Formula; Space group; Case; Method; Remark; Result
LaIrSi2; Cmcm; -; DFT (r2SCAN); -; bulk modulus K 128 GPa
MoO2Cl2 (molybdenum dioxydichloride); Cmc21; -; r2SCAN+rVV10; -; "shear modulus μ 15 GPa; Young's modulus E 35 GPa"
SiHCl3; Pnma; -; DD-r2SCANH; -; difference between the lowest direct and fundamental band gaps (E_dir − E_g) in DD-r2SCANH 0.01 eV
MoO2F; P4/mmm; -; r2SCAN+rVV10; -; net magnetization 0.00 Bohr magnetons per atom
Ni3O2(OH)4; C2/m; -; DFT (r2SCAN); -; V/N 7.7 Å³/atom
Ru2HfGe; Fm-3m; -; DFT (PBE); -; E_f -0.61 eV atom⁻¹
LiPdGa2; Fm-3m; -; DFT (PBE); -; E_f -0.52 eV atom⁻¹
P (phosphorus); Cmmm; -; r2SCAN+rVV10; -; net magnetization 0.00 Bohr magnetons per atom
TlCoF4; P4/mmm; -; r2SCAN+U; -; "maximum on-site magnetic moment 3.09 μB; saturation magnetization 0.00 T; lowest energy among non-FM spin configurations, referenced to FM -141 meV per magnetic atom"
thiospinel ZnCo2S4; -; start: r²SCAN; G0W0 from r2SCAN; -; "lowest direct QP gap from one-shot GW starting from r2SCAN 1.39 eV; G₀W₀/r²SCAN gap difference E_g(direct) − E_g(fundamental) 0.07 eV"
CrCl2; Pnnm; double counting: following, kelvin: 600; PBEsol+DMFT at 600 K; -; "DMFT magnetic-ion character of the band-edge states (lesser of the two edge values, 0 if there is no gap or a broad band defines it) 76 %; mean persistent Cr moment (DMFT) 3.9 μB"
TlC4Cl; P1; -; r2SCAN+rVV10; -; calculated E_g 0.29 eV
YNp2CN2; P4/nmm; -; DFT (r2SCAN); the magnetic order is undecided; maximum on-site magnetic moment 2.91 μB
Ga2IrO6; P42/mnm; -; DFT (r2SCAN); -; "density ρ 7.72 g/cm3; formation energy with respect to competing phases 46 meV atom⁻¹; E_coh 4.75 eV atom⁻¹; total density of states (TDOS) at E_F 0.10 per eV per atom"
Ti2RuAl; Fm-3m; -; DFT (r2SCAN); the magnetic order is undecided; "maximum on-site magnetic moment 0.11 μB; saturation magnetization 0.05 T; abs(P(E_F)) 17 %; lowest energy among non-FM spin configurations, referenced to FM 0.3 meV per magnetic atom"
CeFe8Ni4; C2/m; -; DFT (r2SCAN); -; "density ρ 8.12 g/cm3; formation energy with respect to competing phases 54 meV atom⁻¹; E_coh 4.69 eV atom⁻¹; total density of states (TDOS) at E_F 0.58 per eV per atom"